Computed values

PET-MAD-S 1.6 (machine-learned potential) run on Ag4 Be2 Ge1 S8 Si1 in Amm2 finished: bulk modulus B_0 = 67 GPa
DFT-r2SCAN run on Ge2 Ir3 Si1 Ti3 in P-62m finished: formation energy from the elements = -0.90 eV atom⁻¹
DFT-PBEsol run on Ni1 Pt2 Si3 Ti3 in P3m1, +2% [11-20] uniaxial strain finished: strain-induced change in total energy = 3.966 meV per atom, axial stress under uniaxial loading (tensile positive) = 4.200 GPa
DFT (LDA) run on Cd1 Co1 Ni2 in P4/mmm finished: density of states N(E) averaged over approximately E_F ± 0.2 eV = 1.003 states/eV per atom, mean Fermi velocity ⟨v_F⟩ = 2.676 10⁵ m/s, spin polarization near the Fermi level = -61.52 %, largest local spin magnetic moment μ_spin = 1.704 μ_B
revTPSS run on ZrO2 in Pnma finished: m_e* = 0.76 m₀
DFT-HSE06 run on Sr2Ca2PBiO in I4mm finished: calculated density = 4.609 g/cm³, average nearest-neighbor distance ⟨d_NN⟩ = 2.736 angstrom, lattice constant a = 4.686 angstrom, c-axis length = 16.78 angstrom, average distance from the P site to its 9 nearest neighbors = 3.227 angstrom
vdW-DF-C09 run on As1 P1 S4 Sc8 in Amm2 finished: density of states N(E) averaged over approximately E_F ± 0.4 eV = 0.601 states/eV per atom
DFT-r2SCAN run on Al1 As1 In2 Sb2 in F222, +3% strain along [001], no Poisson relaxation finished: average nearest-neighbor distance ⟨d_NN⟩ = 2.842 angstrom, min. In–1NN distance = 2.867 angstrom, maximum distance from In to its first-shell neighbors = 3.202 angstrom
DFT (LDA) run on trifluorophosphine in P6_3, at 1 gigapascals finished: calculated direct gap E_g,dir = 5.695 eV
r²SCAN+SOC run on Zr2Co3Ni in R-3m, +0.75% biaxial strain in the (10-10) plane finished: density of states N(E) averaged over approximately E_F ± 0.2 eV = 1.244 states/eV per atom
DFT-r2SCAN run on Ag1 Rh8 in I4/mmm finished: formation energy from the elements = 0.27 eV atom⁻¹
vdW-DF-C09 run on Ba1 Bi1 Hg1 Na1 in F-43m, (111)-plane biaxial strain: +1% (remark: doubtful) finished: m_e* = 0.28 m₀
DFT-r2SCAN run on Al3 Au3 Sc1 Zr2 in Amm2 finished: calculated density = 8.972 g/cm³, average nearest-neighbor distance ⟨d_NN⟩ = 2.704 angstrom, lattice constant a = 4.117 angstrom, b = 11.78 angstrom, c-axis length = 6.865 angstrom, average distance from the Au site to its 9 nearest neighbors = 2.783 angstrom
RPA@r²SCAN run on PbCa3O4 in Pm-3m finished: formation energy from the elements = -2.63 eV atom⁻¹
DFT-PBEsol run on Ca4 Ni1 Se6 in R-3c (remark: without LO-TO splitting) finished: highest Γ-point phonon frequency = 237 cm^-1
DFT-HSE06 run on Cu2GeSSe2 in Cmc21 finished: photon energy at which the absorption coefficient reaches 10 μm⁻¹ = 1.667 eV, power reflection coefficient at 589 nm = 31.06 %, refractive index at 589 nm = 3.090, Im(ñ) at 589 nm = 1.096, refractive index at 193 nm = 2.163, Im(ñ) at 193 nm = 1.363
DFT-r2SCAN run on Al1 O4 Ru1 in P2_1/c finished: density of states N(E) averaged over approximately E_F ± 0.4 eV = 0.264 states/eV per atom, spin polarization near the Fermi level = 25.82 %, largest local spin magnetic moment μ_spin = 1.888 μ_B
DFT-HSE06 run on Cr2FeGaN in P4/mmm finished: largest local spin magnetic moment μ_spin = 2.586 μ_B
DFT-r2SCAN run on Ba1 Co2 O6 Sr1 in P4/mmm, P4/m before relaxation finished: net magnetization = 0.59 μB/atom
DFT-r2SCAN run on Ga2 Ru1 in Fddd, (001)-plane biaxial strain: +0.5% finished: volume = 14.1 Å^3/atom
DFT-HSE06 run on Ba1 Co3 Cu2 in P6/mmm finished: density of states N(E) averaged over approximately E_F ± 0.2 eV = 0.329 states/eV per atom, spin polarization near the Fermi level = -32.27 %, modulus of rigidity (Hill average) = 29.43 GPa, modulus of elasticity (Hill average) = 76.68 GPa, elastic stiffness constant C11 = 102.9 GPa, elastic stiffness constant C12 = 51.68 GPa
SG4 run on Hg3 Pb2 Se1 Te4 in I4mm finished: density of states N(E) averaged over approximately E_F ± 0.2 eV = 0.400 states/eV per atom
WC run on titania(B) in C2/m, -0.5% [100] uniaxial strain finished: calculated direct gap E_g,dir = 2.936 eV [expt.: unstrained TiO2 (anatase, I41/amd): smallest direct gap 3.5 eV]
mBEEF run on Pt3 Te2 in R32, (11-20)-plane biaxial strain: -0.75% finished: density of states N(E) averaged over approximately E_F ± 0.2 eV = 0.313 states/eV per atom
r²SCAN+D3(BJ) run on Bi4As2S3 in P-3m1 finished: lattice constant a = 4.104 angstrom, c-axis length = 16.23 angstrom, calculated density = 7.591 g/cm³, average nearest-neighbor distance ⟨d_NN⟩ = 2.818 angstrom
SCAN run on Fe5 Ge1 in P-3m1 finished: density of states N(E) averaged over approximately E_F ± 0.2 eV = 0.619 states/eV per atom, spin polarization near the Fermi level = -46.09 %, largest local spin magnetic moment μ_spin = 2.692 μ_B
DFT-r2SCAN run on Al3 Ge1 Sc4 in Pmm2 finished: density of states N(E) averaged over approximately E_F ± 0.2 eV = 0.830 states/eV per atom
r²SCAN+D3(BJ) run on C18H12N2O2 in C2, at 4 gigapascals (remark: doubtful: two programs disagree under rVV10) finished: b = 7.856 angstrom
DFT-PBEsol run on Cu3 In1 Se4 Sr1 in Ama2 finished: m_e* = 0.12 m₀
r²SCAN+D3(BJ) run on C6H8N2Se2 in P2_1/c finished: volume = 11.3 Å^3/atom
DFT-HSE06 run on Mo1 Se2 Te2 Zr1 in P2/m finished: density of states N(E) averaged over approximately E_F ± 0.2 eV = 0.290 states/eV per atom, spin polarization near the Fermi level = 34.08 %, largest local spin magnetic moment μ_spin = 1.517 μ_B
DFT-PBEsol run on hcp lutetium, +0.75% [11-20] uniaxial strain (remark: without LO-TO splitting) finished: highest Γ-point phonon frequency = 127 cm^-1